Computed values

According to r2SCAN+rVV10, Pt2TiS6 (P-3m1) has an E_form of -0.79 eV/atom.